Sn₆SiGeO₁₆ [Immm] by LDA → electron effective mass 0.21 electron masses
SnPbZrTiO₆ [Imm2] by PBEsol (remark: doubtful) → electron effective mass 0.90 electron masses
MgCd₂Cl₆ [P-31m] by GLLB-SC → electron effective mass 0.47 electron masses
WMoSSe₃ [Cm] by PBE (remark: doubtful) → electron effective mass 0.57 electron masses